rutile (TiO₂), V_{O} center, charge +1, spin 1/2, about Cs symmetry, nucleus: Ti with 6 O at 1.91 to 1.99 Å, 3.51 Å from the atom with the most spin; HSE06 (remark: hardly checked against measurements for such a metal; the defect's images may have set the spin's place; its structure isn't quite that of the measured centre; the orbital term is left out, and may be large); ⁴⁷Ti anisotropic hyperfine coupling b (A∥ = a + 2b): -0.49 MHz
monoclinic HfO2 [P21/c], interstitial Ti, charge +1, spin 1/2, about Ci symmetry, nucleus: Ti with 6 O at 2.02 to 2.52 Å and 2 Hf at 2.51 Å, part of the defect and with the most spin; HSE06 (remark: transition-metal guests' couplings missed their lab check; the orbital term is left out, and may be large); ⁴⁷Ti anisotropic hyperfine coupling b (A∥ = a + 2b): -8.38 MHz